Computed values

Calculations on N on O's site in monoclinic HfO2 (space group P21/c) (on the O site with 3 Hf neighbours at a mean 2.08 Å, net spin 0 μB at charge +3 and 1 μB at charge +2, in a metastable form at charge +2) with HSE06 + one-dimensional multiphonon theory (remark: one charge is never the lowest (negative U); a lower electronic state was found; the carrier changes its orbital on the way; one vibration describes it poorly; the host also self-traps holes; the repulsion is overstated; such values missed their lab check badly, and real capture can be far faster) yield a σp (direct multiphonon, 300 K, q = +2) of 1e-20 cm², a σp (direct multiphonon, 150 K, q = +2) of 8.3e-23 cm², a σp (direct multiphonon, 450 K, q = +2) of 1.1e-19 cm², a hole trapping coefficient at 300 K via direct multiphonon emission, trap charge state +2 prior to capture of 6.8e-14 cm³/s and an activation energy of the hole capture cross section near 300 K for charge state +2 of 0.16 eV.
Calculations on the point defect Ni_Ga in hexagonal gallium(III) nitride (total magnetic moment 3 μB for q = 0 and 2 μB for q = -1) with HSE06 + one-dimensional multiphonon theory (remark: from an extrapolated curve; such values missed their lab check badly, and real capture can be far faster) yield a direct nonradiative multiphonon electron capture cross section at T = 300 K, initial charge state 0 of 2.5e-20 cm², a direct nonradiative multiphonon electron capture cross section at T = 150 K, initial charge state 0 of 1.7e-20 cm², a direct nonradiative multiphonon electron capture cross section at T = 450 K, initial charge state 0 of 5.4e-20 cm², a nonradiative electron capture coefficient at 300 K, direct multiphonon emission, for a center initially in charge state 0 of 6.4e-13 cm³/s and a thermal activation energy of σn near 300 K, electron capture at q = 0 of 0.04 eV.
Calculations on Ir on Si's site in beta-Si3N4 (space group P63/m) (net spin 0 μB at charge -3 and 1 μB at charge -4) with r²SCAN + one-dimensional multiphonon theory with HSE06 coupling (remark: an unsure charge correction; other routes probably dominate; the repulsion is overstated; such values missed their lab check badly, and real capture can be far faster) yield a direct nonradiative multiphonon electron capture cross section at T = 300 K, initial charge state -3 of 3e-23 cm².
With DD-r²SCAN + one-dimensional multiphonon theory with HSE06 coupling, we obtain for the point defect Pt_Si in 4H-carborundum (at the h site of Si, total magnetic moment 1 μ_B for q = +1 and 2 μ_B for q = 0) (remark: the spin is unsure; from an extrapolated curve; other routes probably dominate; such values missed their lab check badly, and real capture can be far faster) a σp (direct multiphonon, 300 K, q = 0) of 9.3e-20 cm².
Calculations on F on O's site in alpha-quartz SiO2 (space group P3221) (net spin 0 μB at charge +1 and 1 μB at charge 0) with r²SCAN + one-dimensional multiphonon theory with HSE06 coupling (remark: one charge is never the lowest (negative U); one vibration describes it poorly; from an extrapolated curve; other routes probably dominate; near or past the s-wave limit, so it only shows fast capture; such values missed their lab check badly, and real capture can be far faster) yield a direct nonradiative multiphonon electron capture cross section at T = 300 K, initial charge state +1 of 1.5e-19 cm².
With HSE06 + one-dimensional multiphonon theory, we obtain for the point defect Re_Si in elemental silicon-I (total magnetic moment 1 μB for q = 0 and 0 μB for q = -1) (remark: from an extrapolated curve; other routes probably dominate; depends on where the coupling is taken; such values missed their lab check badly, and real capture can be far faster) a σp (direct multiphonon, 300 K, q = -1) of 6.8e-24 cm², a σp (direct multiphonon, 150 K, q = -1) of 2.2e-24 cm², a σp (direct multiphonon, 450 K, q = -1) of 2.5e-23 cm², a hole trapping coefficient at 300 K via direct multiphonon emission, trap charge state -1 prior to capture of 1.1e-16 cm³/s and an activation energy of the hole capture cross section near 300 K for charge state -1 of 0.07 eV.